Computed values

DD-PBE0 on HSE06 geometries predicts that a scandium-on-zirconium substitution in baddeleyite (zirconium dioxide) (charge +1, spin 1, about C1 symmetry, nucleus: Sc with 7 O at 2.10 to 2.22 Å, part of the defect, 2.16 Å from the atom with the most spin) (remark: transition-metal guests' couplings missed their lab check; a lower, rearranged state exists) has a Fermi contact hyperfine coupling of ⁴⁵Sc of -11.6 MHz and an axial anisotropic part b of the scandium-45 hyperfine tensor (A∥ = a + 2b) of 0.51 MHz.

DD-PBE0 on HSE06 geometries gives a pair made of a manganese-on-gallium substitution and a scandium-on-gallium substitution in alpha-gallium(III) nitride (charge +1, spin 3/2, about Cs symmetry, nucleus: Sc with 4 N at 2.04 to 2.12 Å, part of the defect, 3.16 Å from the atom with the most spin) (remark: transition-metal guests' couplings missed their lab check) a Fermi contact hyperfine coupling of ⁴⁵Sc of 2.75 MHz and an axial anisotropic part b of the scandium-45 hyperfine tensor (A∥ = a + 2b) of 0.65 MHz.

DD-PBE0 on HSE06 geometries gives a pair made of a lanthanum-on-hafnium substitution and a scandium-on-hafnium substitution in monoclinic hafnia (charge -1, spin 1/2, about C1 symmetry, nucleus: Sc with 7 O at 2.03 to 2.63 Å, part of the defect, 2.04 Å from the atom with the most spin) (remark: transition-metal guests' couplings missed their lab check; this charge is never the stable one) a Fermi contact hyperfine coupling of ⁴⁵Sc of -11.7 MHz and an axial anisotropic part b of the scandium-45 hyperfine tensor (A∥ = a + 2b) of 0.93 MHz.

r2SCAN on HSE06 geometries predicts that a scandium-on-yttrium substitution in cubic yttria (charge +1, spin 1/2, on the Y site with 6 O at a mean 2.28 Å, about C1 symmetry, nucleus: Sc with 6 O at 2.07 to 2.29 Å, part of the defect, 2.29 Å from the atom with the most spin) (remark: transition-metal guests' couplings missed their lab check) has a Fermi contact hyperfine coupling of ⁴⁵Sc of -12.0 MHz and an axial anisotropic part b of the scandium-45 hyperfine tensor (A∥ = a + 2b) of 0.05 MHz.

PBEsol on HSE06 geometries predicts that a pair made of a scandium-on-magnesium substitution and a titanium-on-magnesium substitution in B1 magnesia (charge +1, spin 1, about C2v symmetry, nucleus: Sc with 6 O at 2.10 to 2.13 Å, part of the defect, 2.88 Å from the atom with the most spin) (remark: transition-metal guests' couplings missed their lab check) has a Fermi contact hyperfine coupling of ⁴⁵Sc of -13.7 MHz and an axial anisotropic part b of the scandium-45 hyperfine tensor (A∥ = a + 2b) of -3.90 MHz.

hybrid DFT (HSE06) predicts that a pair made of a scandium-on-aluminum substitution and a nitrogen vacancy defect in wurtzite aluminum nitride (P6_3mc) (charge -1, spin 1, about Cs symmetry, nucleus: Sc with 3 N at 2.11 to 2.16 Å, part of the defect and with the most spin) (remark: transition-metal guests' couplings missed their lab check; the orbital term is left out, and may be large) has a Fermi contact hyperfine coupling of ⁴⁵Sc of 10.4 MHz and an axial anisotropic part b of the scandium-45 hyperfine tensor (A∥ = a + 2b) of 5.56 MHz.